DFT-r2SCAN gives Ni2AsTe (space group P-6m2) a total magnetic moment per atom of 0.00 Bohr magnetons per atom.
DFT-r2SCAN predicts that SrIr$_{2}$P$_{2}$ (space group P3$_{2}$21, trigonal) has a total magnetic moment per atom of 0.00 Bohr magnetons per atom.
HSE06+D3 predicts that Bi3B5O12 (space group Pnma) has a total magnetic moment per atom of 0.00 Bohr magnetons per atom.
HSE06+D3 predicts that Cs$_{4}$Na$_{3}$CaBiTe$_{3}$ (space group C2/m, monoclinic) has a total magnetic moment per atom of 0.00 Bohr magnetons per atom.
DFT-r2SCAN gives Er$_{2}$OsPd (space group Fm$\bar{3}$m, cubic) (remark: 4f moments left out) a total magnetic moment per atom of 0.00 Bohr magnetons per atom.
DFT-r2SCAN gives FeCo$_{47}$Si$_{23}$B (space group P1, triclinic) a total magnetic moment per atom of 0.55 Bohr magnetons per atom.
HSEsol predicts that Li6TlSn8Br24 (space group C2) has a total magnetic moment per atom of 0.00 Bohr magnetons per atom.
DFT-r2SCAN predicts that CsMg4Al8P3Te12 (space group I-4) has a total magnetic moment per atom of 0.00 Bohr magnetons per atom.
r2SCAN+rVV10 gives MgIn$_{4}$As$_{4}$Te (space group C2/m, monoclinic) a total magnetic moment per atom of 0.00 Bohr magnetons per atom.
DFT-r2SCAN predicts that YHfRe$_{4}$ (space group P6$_{3}$mc, hexagonal) has a total magnetic moment per atom of 0.00 Bohr magnetons per atom.
DFT-r2SCAN predicts that Fe2Pd5Pt2 (space group C2/m) has a total magnetic moment per atom of 1.04 Bohr magnetons per atom.
DFT-r2SCAN predicts that LaBiO2Se (space group I41/amd) has a total magnetic moment per atom of 0.00 Bohr magnetons per atom.
DFT-r2SCAN gives calcium peroxide (CaO$_{2}$) (space group Pa$\bar{3}$, cubic) a total magnetic moment per atom of 0.00 Bohr magnetons per atom.
DFT-HSE06 predicts that LiBe$_{2}$InSe$_{4}$ (space group I$\bar{4}$, tetragonal) has a total magnetic moment per atom of 0.00 Bohr magnetons per atom.
DFT-r2SCAN predicts that ScTi$_{2}$Ni$_{4}$Pd$_{5}$ (space group P4/mmm, tetragonal) has a total magnetic moment per atom of 0.00 Bohr magnetons per atom.
DFT-r2SCAN gives Ac$_{4}$Al$_{3}$CrO$_{12}$ (space group P4/mmm, tetragonal) a total magnetic moment per atom of 0.00 Bohr magnetons per atom.
DFT-r2SCAN predicts that Li12Ag36Po5Te2 (space group P-3) has a total magnetic moment per atom of 0.00 Bohr magnetons per atom.
DFT-HSE06 gives La2(CN2)3 (space group C2/m) a total magnetic moment per atom of 0.00 Bohr magnetons per atom.
DFT-HSE06 gives CuMg$_{2}$O$_{3}$ (space group C2/m, monoclinic) a total magnetic moment per atom of 0.00 Bohr magnetons per atom.
r2SCAN+D4 predicts that Nb$_{4}$S$_{9}$ (space group R3m, rhombohedral) has a total magnetic moment per atom of 0.00 Bohr magnetons per atom.
DFT-r2SCAN gives Mn$_{8}$Pd$_{15}$Ge$_{8}$H (space group F$\bar{4}$3m, cubic) a total magnetic moment per atom of 1.06 Bohr magnetons per atom.
DFT-r2SCAN predicts that NaPt$_{8}$ (space group C2/m, monoclinic) has a total magnetic moment per atom of 0.00 Bohr magnetons per atom.
DFT-HSE06 predicts that Gd$_{7}$Cu$_{16}$TaO$_{32}$ (space group C2, monoclinic) (remark: the magnetic order is undecided) has a total magnetic moment per atom of 1.05 Bohr magnetons per atom.
HSEsol predicts that Zn$_{16}$Ge$_{15}$Sb$_{32}$Po (space group P$\bar{4}$, tetragonal) has a total magnetic moment per atom of 0.00 Bohr magnetons per atom.
DFT-r2SCAN gives InAl$_{2}$N$_{3}$ (space group P6$_{1}$, hexagonal) a total magnetic moment per atom of 0.00 Bohr magnetons per atom.
r2SCAN+U predicts that CuTaWO$_{6}$ (space group P$\bar{4}$2$_{1}$m, tetragonal) has a total magnetic moment per atom of 0.00 Bohr magnetons per atom.
HSEsol predicts that Sr2InGaO5 (space group Ima2) has a total magnetic moment per atom of 0.00 Bohr magnetons per atom.
DFT-HSE06 gives RbCu$_{9}$ZnMnSb$_{4}$S$_{13}$ (space group C2, monoclinic) (remark: the magnetic order is undecided) a total magnetic moment per atom of 0.17 Bohr magnetons per atom.
r2SCAN+U gives Cu3Ta4O12 (space group C2/m) a total magnetic moment per atom of 0.00 Bohr magnetons per atom.
DFT-r2SCAN gives Tl$_{3}$Nb$_{4}$O$_{12}$ (space group R$\bar{3}$m, rhombohedral) a total magnetic moment per atom of 0.00 Bohr magnetons per atom.
optB86b-vdW gives CuBeTe$_{2}$ (space group P$\bar{4}$m2, tetragonal) a total magnetic moment per atom of 0.00 Bohr magnetons per atom.
r2SCANh predicts that Be$_{13}$C$_{5}$N$_{2}$ (space group C2, monoclinic) has a total magnetic moment per atom of 0.00 Bohr magnetons per atom.